[r2SCAN+rVV10] Li6PbI8 (space group #225): volume = 29.8 Å3/atom
[HSE06] lead(II) phosphate (space group #15): calculated minimum direct energy gap = 4.64 eV, calculated band gap including spin-orbit coupling = 4.36 eV, calculated lowest direct bandgap including spin-orbit interaction = 4.36 eV